When interstitial H in a heterostructure of amorphous HfO₂ between TiN(001) electrodes carrying 5.2 extra O per square nanometre (z = 6.1 Å from the electrode's outer plane, interface 1, within a-HfO₂, 8.6×10¹³ cm⁻²) is calculated with HSE06 (remark: one site in one model), the defect-to-electrode electron transfer (Bader charge analysis) is 0.46, the nearest-neighbor distance of the H atom, to O is 0.980 Å and the hydrogen Bader charge is 0.64 e.
We ran LAK on F on O's site in a stack of orthorhombic Hf0.5Zr0.5O2 between TiN(111) electrodes (8.6 Å from the electrode's outer plane at interface 2, in the orthorhombic Hf0.5Zr0.5O2, at a site bonded to 2 Hf + 1 Zr, 6.3×10¹³ per cm²) (remark: one site in one model) and found that its defect-to-electrode electron transfer (Bader charge analysis) is -0.01 and its fluorine Bader charge is -0.83 e.